compound	space group	system	method	remark	calculated electronic band gap [eV]
Ti₂NbNi₃Cu₃Al₃	Imm2, no. 44	P = 10 GPa	HSE06	-	0.00
BaSb₃	P2₁/c, no. 14	under biaxial strain of -3.6% in the (001) plane, other dimensions fixed	PBEsol+D3	-	0.37
RbVS₂O₈	C2/m, no. 12	constrained to the KVS₂O₈ lattice	PBEsol	-	0.00
Hf3Ga2	P4/mbm	+3% biaxial strain in the (001) plane, other dimensions held	HSE06	-	0.00
Mg₃TaO₄	Cmmm, no. 65	-	HSE06	doubtful: a missing or small moment may come from starting with too little spin, or none	0.00
C₂HI₅	Pnma, no. 62	P = 1.5 GPa	mTASK	-	1.91
BaSr₂PdO₅	Immm, no. 71	-	PBEsol	-	0.00
SnTa₂Te₅Se	Cm, no. 8	-	r2SCAN+rVV10	-	0.00
ordered Mg₀.₈Zn₀.₂Se₀.₂Te₀.₈	I4̄m2, no. 119	constrained to the Cd₄ZnSeTe₄ lattice	vdW-DF2	-	1.16
Hg₄GeSTe₄	I4mm, no. 107	-	HSE06	-	0.00
HfPtTe4	P2/m	-	SCAN	-	0.00
Ag2In3Bi	Fmm2	-	BEEF-vdW	-	0.00
C5H13O3P	P21/c	at 1 GPa	PBEsol+D3(BJ)	-	5.27
Mn₃AsCl₂Br	Pm, no. 6	constrained to the Cd₃AsCl₂Br lattice	PBEsol+DMFT	-	1.96
CdTiCl₆	R3̄, no. 148	-	HSE06	-	3.03
In2Sb7	P-31m	-	HSE06	-	0.00